(110) L10 AgAu surface, film 4.1 angstroms in thickness | PBEsol | work function φ: 4.76 eV